{"compound": "ordered Al0.2In0.2Ga0.6P", "space_group": "Cm", "method": "optB88-vdW", "remark": "doubtful: it includes the strain energy of another functional's geometry", "In2Ga3P5–Al2Ga3P5 mixing energy (Imm2 endmembers as reference) [meV per atom]": 2.701}
{"compound": "ordered Al0.3In0.1Ga0.6P", "space_group": "P1", "method": "optB88-vdW", "remark": "doubtful: it includes the strain energy of another functional's geometry", "In2Ga3P5–Al2Ga3P5 mixing energy (Imm2 endmembers as reference) [meV per atom]": 1.096}